Within rev-vdW-DF2, subsurface Si_i at the Al-terminated γ-TiAl(110) surface (indices of the four-atom cell, 1.5 Si atoms/nm², most stable site 2.15 to 5 Å deep) (remark: a whole plane shifted sideways, so it may depend on the slab's size; metastable, as a structure with a displaced host atom lies over 1 eV lower) is found to have a lowest of the three vibrational frequencies of Si (host atoms fixed) of 329 cm-1, a second lowest of the three Si normal-mode frequencies in a rigid host of 364 cm-1 and a highest of three vibrational eigenfrequencies with only the Si atom free to move of 432 cm-1.